BaSr2CaSe4 (barium strontium calcium selenide) (Cmmm, No. 65), (010) in-plane biaxial strain of +1.5% / PBEsol / static dielectric constant κ 12.9
CsAcO2 (cesium actinium oxide) (P63/mmc, No. 194) / r²SCAN / static dielectric constant κ 18.0